4Hb-tantalum(IV) sulfide, under biaxial strain of +1.5% in the (0001) plane, other dimensions fixed by r2SCAN+D3(BJ) => average DOS within approximately ±0.4 eV of the Fermi level 0.530 states/eV per atom, strain energy per atom 6.649 meV/atom, mean in-plane stress (negative in compression) 3.644 GPa
Hg6S5Se [P31m] by B3PW91 (remark: doubtful: the run may have ended in a false, metastable or unconverged electronic or spin state) => calculated VBM–CBM gap 0.33 eV